Calculated properties

crystal	symmetry	system	functional	remark	result
Pt3S2Se4	C2/m	-	DFT-LDA	doubtful	density of states within about 0.2 eV of the Fermi energy 0.201 states/eV per atom
ε-FeSi-type nickel monosilicide(001) surface	-	8.9 Å film	r2SCAN meta-GGA	-	density of states within about 0.2 eV of the Fermi energy 0.277 states/eV per atom
L10 AuAg(110) surface	-	10.3 Å film	DFT (PBE)	-	density of states within about 0.2 eV of the Fermi energy 0.255 states/eV per atom
PdTiMoSe6	Cm	2D sheet, 2 layers	DFT-LDA	-	density of states within about 0.2 eV of the Fermi energy 0.217 states/eV per atom
HfMoN2(11-20) surface	P-6m2	7.2 Å film	AM05	doubtful	density of states within about 0.2 eV of the Fermi energy 0.332 states/eV per atom
PbSrNb2O6	I-42m	-	DFT (PBE)	-	density of states within about 0.2 eV of the Fermi energy 0.330 states/eV per atom
TiMoAl6(010) surface	C2/m	5.7 Å film	DFT (PBE)	-	density of states within about 0.2 eV of the Fermi energy 0.649 states/eV per atom
CoNiSi4(11-20) surface	R-3m	3.8 Å film	DFT (PBEsol)	-	density of states within about 0.2 eV of the Fermi energy 0.496 states/eV per atom
ZrSnS2Se2	P2/m	2D sheet, 1 layer	DFT (PBEsol)	doubtful	density of states within about 0.2 eV of the Fermi energy 0.162 states/eV per atom
TiMn2Sn(100) surface	Ama2	8.8 Å film	PW91	doubtful	density of states within about 0.2 eV of the Fermi energy 1.008 states/eV per atom; spin polarisation near the Fermi level -14.69 %; largest single-site spin moment (m_max) 2.799 Bohr magnetons
Co3Ge2	P-6m2	-	DFT-LDA	-	density of states within about 0.2 eV of the Fermi energy 1.036 states/eV per atom; spin polarisation near the Fermi level -43.43 %; largest single-site spin moment (m_max) 0.929 Bohr magnetons
ordered Ta0.5Nb0.5As0.5P0.5(010) surface	Imm2	6.8 Å film	r2SCAN meta-GGA	-	density of states within about 0.2 eV of the Fermi energy 0.553 states/eV per atom
PtNiCu2	Pmm2	-	DFT (PBE)	-	density of states within about 0.2 eV of the Fermi energy 0.984 states/eV per atom; Fermi velocity averaged over the Fermi surface 2.758 10⁵ m/s
collapsed tetragonal calcium iron arsenide(100) surface	-	5.9 Å film	optB88-vdW	doubtful	density of states within about 0.2 eV of the Fermi energy 1.090 states/eV per atom
K2Au3(100) surface	Immm	7.3 Å film	r2SCAN meta-GGA	-	density of states within about 0.2 eV of the Fermi energy 0.318 states/eV per atom
CrSi	P213	(001) surface, 4.5 Å film	r2SCAN meta-GGA	doubtful	density of states within about 0.2 eV of the Fermi energy 0.482 states/eV per atom
WC-type niobium(III) nitride	-	-	RPBE	-	density of states within about 0.2 eV of the Fermi energy 0.113 states/eV per atom
tetragonal tin monophosphide(110) surface	-	5.4 Å film	DFT (PBEsol)	doubtful	density of states within about 0.2 eV of the Fermi energy 0.408 states/eV per atom
AgRu(11-20) surface	P-6m2	4.0 Å film	DFT (PBEsol)	-	density of states within about 0.2 eV of the Fermi energy 1.635 states/eV per atom
Hf2TaC3(010) surface	Immm	9.1 Å film	rev-vdW-DF2	-	density of states within about 0.2 eV of the Fermi energy 0.207 states/eV per atom
Co2PtNi2(11-20) surface	R3m	3.9 Å film	DFT (PBEsol)	-	density of states within about 0.2 eV of the Fermi energy 1.409 states/eV per atom; spin polarisation near the Fermi level -68.46 %; largest single-site spin moment (m_max) 1.959 Bohr magnetons
GeSb2Se4	R-3m	-	r2SCAN meta-GGA	doubtful	density of states within about 0.2 eV of the Fermi energy 0.267 states/eV per atom
cobalt monoaluminide(10-11) surface	R-3m	9.3 Å film	DFT (PBE)	-	density of states within about 0.2 eV of the Fermi energy 0.676 states/eV per atom; largest single-site spin moment (m_max) 1.380 Bohr magnetons
dhcp aluminium	-	-	DFT (PBE)	-	density of states within about 0.2 eV of the Fermi energy 0.395 states/eV per atom; Fermi velocity averaged over the Fermi surface 12.98 10⁵ m/s